Calculated properties

At the HSE06 on r2SCAN geometries level, an O atom (bonded to 2 In and 1 Ga; 3.67 Å from the defect) at an O vacancy holding one H (charge +1; as H on metal; the missing O was bonded to 1 Ga and 2 Zn; nearest metals Ga at 1.6 Å, Zn at 2.0 Å, Zn at 2.1 Å, Zn at 3.4 Å and Ga at 3.6 Å) in amorphous InGaZnO4 of low density (5.24 g/cm³) (remark: such values missed their lab check; a learned potential made the glass) shows an oxygen-17 quadrupolar coupling C_Q of 4.26 MHz. At the LAK on r2SCAN geometries level, an O atom (bonded to 2 In and 2 Ga; 3.05 Å from the defect) at interstitial H (charge -1; as a hydroxyl; nearest metals Zn at 2.3 Å, Ga at 2.4 Å, Ga at 2.4 Å, In at 2.8 Å and In at 2.9 Å) in amorphous oxide with a metal composition of In:Ga:Zn = 2:2:1 (remark: such values missed their lab check; a learned potential made the glass; it may ionize in a larger cell; metals trap two of the electrons, and in HSE06 such forms are almost never as stable as charge +1) shows an oxygen-17 quadrupolar coupling C_Q of 2.84 MHz.